DFT results

In2 Y1 (space group Imma) by r2SCAN meta-GGA => average QTAIM charge of Y 1.49 e, average QTAIM charge of In -0.75 e
RbK2HgF6 (space group P21/c) by r2SCAN meta-GGA => average QTAIM charge of Rb 0.91 e, average QTAIM charge of K 0.90 e, average QTAIM charge of Hg 1.59 e, average QTAIM charge of F -0.72 e
YMg14Zr (space group P-6m2) by r2SCAN meta-GGA => average QTAIM charge of Zr -5.83 e
In3 La1 Mg1 (space group I-4m2) by r2SCAN meta-GGA => average QTAIM charge of La 1.38 e, average QTAIM charge of Mg 1.45 e, average QTAIM charge of In -0.95 e
NaP2 (space group C2/m) by r2SCAN meta-GGA => average QTAIM charge of Na 0.83 e, average QTAIM charge of P -0.42 e
Br1 Cu1 Hg1 S1 (space group Pmma) by r2SCAN+rVV10 => average QTAIM charge of Cu 0.55 e, average QTAIM charge of Hg 0.58 e, average QTAIM charge of S -0.56 e, average QTAIM charge of Br -0.58 e
Y4PdAl (space group C2/c) by r2SCAN meta-GGA => average QTAIM charge of Y 1.16 e, average QTAIM charge of Pd -2.16 e, average QTAIM charge of Al -2.48 e
Na1 Rb3 Se8 U3 (space group C2/m) by r2SCAN+rVV10 => average QTAIM charge of Rb 0.80 e, average QTAIM charge of Na 0.86 e, average QTAIM charge of U 1.98 e, average QTAIM charge of Se -1.15 e
As3 La2 Rh4 Zr1 (space group P-4m2) by r2SCAN meta-GGA => average QTAIM charge of La 1.53 e, average QTAIM charge of Zr 1.48 e, average QTAIM charge of Rh -0.71 e, average QTAIM charge of As -0.57 e
Fe2 Ga1 Ni1 (space group I4/mmm) by r2SCAN meta-GGA => average QTAIM charge of Fe 0.18 e, average QTAIM charge of Ni -0.43 e, average QTAIM charge of Ga 0.07 e
As1 At1 Mn1 O2 (space group P21/m) by r2SCAN meta-GGA => average QTAIM charge of Mn 1.39 e, average QTAIM charge of As 1.69 e, average QTAIM charge of O -1.27 e, average QTAIM charge of At -0.53 e
SmCH (space group C2/m) by r2SCAN meta-GGA => average QTAIM charge of Sm 1.76 e, average QTAIM charge of C -1.02 e, average QTAIM charge of H -0.74 e
Be1 K1 Mn1 Se3 (space group Cmcm) by r2SCAN meta-GGA => average QTAIM charge of K 0.83 e, average QTAIM charge of Be 1.64 e, average QTAIM charge of Mn 1.22 e, average QTAIM charge of Se -1.23 e
Nb2 S7 Sb2 (space group Imm2) by r2SCAN+rVV10 => average QTAIM charge of Nb 1.80 e, average QTAIM charge of Sb 1.14 e, average QTAIM charge of S -0.84 e
Ba1 F1 Sc1 Se2 (space group P4/mmm) by r2SCAN meta-GGA => average QTAIM charge of Ba 1.49 e, average QTAIM charge of Sc 1.96 e, average QTAIM charge of Se -1.31 e, average QTAIM charge of F -0.83 e
C14H18Cl2N6O6Pd (space group P-1) by r2SCAN+rVV10 => average QTAIM charge of Pd 0.79 e, average QTAIM charge of C 0.63 e, average QTAIM charge of O -0.85 e, average QTAIM charge of N -0.85 e, average QTAIM charge of H 0.10 e, average QTAIM charge of Cl -0.55 e
Al1 O2 Rh1 (space group P63/mmc) by r2SCAN meta-GGA => average QTAIM charge of Al 2.59 e, average QTAIM charge of Rh 0.49 e, average QTAIM charge of O -1.54 e
Al1 Co3 Fe5 Nb3 (space group P3m1) by r2SCAN meta-GGA => average QTAIM charge of Nb 0.91 e, average QTAIM charge of Fe -0.39 e, average QTAIM charge of Co -0.61 e, average QTAIM charge of Al 1.04 e
Ca2InBi4 (space group I4/mmm) by r2SCAN+rVV10 => average QTAIM charge of Ca 1.38 e, average QTAIM charge of In -0.10 e, average QTAIM charge of Bi -0.66 e
Au1 La1 Rh1 (space group Pmma) by r2SCAN meta-GGA => average QTAIM charge of La 1.63 e, average QTAIM charge of Rh -0.84 e, average QTAIM charge of Au -0.79 e
Al3 Pd2 U1 (space group P6/mmm) by r2SCAN meta-GGA => average QTAIM charge of U 1.51 e, average QTAIM charge of Pd -2.24 e, average QTAIM charge of Al 0.99 e
NaAg5Br8 (space group I-4) by r2SCAN+rVV10 => average QTAIM charge of Na 0.87 e, average QTAIM charge of Ag 0.59 e, average QTAIM charge of Br -0.48 e
As2 O7 V1 Zn1 (space group P21/c) by r2SCAN+U => average QTAIM charge of Zn 1.42 e, average QTAIM charge of V 2.18 e, average QTAIM charge of As 2.36 e, average QTAIM charge of O -1.19 e
Ge3 La4 S12 (space group R3c) by r2SCAN meta-GGA => average QTAIM charge of La 1.98 e, average QTAIM charge of Ge 1.44 e, average QTAIM charge of S -1.02 e
Ag1 In3 Pt12 (space group P4/mmm) by r2SCAN meta-GGA => average QTAIM charge of Pt -0.32 e, average QTAIM charge of Ag 0.35 e, average QTAIM charge of In 1.16 e
Ta2Cr4Si5 (space group Ibam) by r2SCAN meta-GGA => average QTAIM charge of Ta 1.02 e, average QTAIM charge of Cr 0.48 e, average QTAIM charge of Si -0.79 e
In2 Pd4 Zn3 (space group C2/m) by r2SCAN meta-GGA => average QTAIM charge of Pd -0.56 e, average QTAIM charge of Zn 0.33 e, average QTAIM charge of In 0.62 e
Ca3 Cu2 Ge3 (space group Cmcm) by r2SCAN meta-GGA => average QTAIM charge of Ca 1.36 e, average QTAIM charge of Cu -0.42 e, average QTAIM charge of Ge -1.07 e
F1 Mn4 O7 (space group Pc) by r2SCAN+U => average QTAIM charge of Mn 2.01 e, average QTAIM charge of O -1.04 e, average QTAIM charge of F -0.73 e
As1 F6 N1 S2 (space group C2/m) by r2SCAN+rVV10 => average QTAIM charge of As 3.26 e, average QTAIM charge of N -1.50 e, average QTAIM charge of S 1.22 e, average QTAIM charge of F -0.70 e
B2 H8 Rb1 Tl1 (space group R-3m) by r2SCAN meta-GGA => average QTAIM charge of Rb 0.86 e, average QTAIM charge of Tl 0.76 e, average QTAIM charge of B 1.79 e, average QTAIM charge of H -0.65 e
InF3 (space group Cmcm) by r2SCAN meta-GGA => average QTAIM charge of In 2.25 e, average QTAIM charge of F -0.75 e